r²SCAN run on TaTi₃Nb₁₀Pd₂ (Pmmm, No. 47) finished: mean Ti–neighbor distance (8 nearest neighbors) = 2.819 Å
r²SCAN run on Hf₃TiW₄As₈ (Cm, No. 8) finished: mean Ti–neighbor distance (8 nearest neighbors) = 2.751 Å, mean Hf–neighbor distance (8 nearest neighbors) = 2.787 Å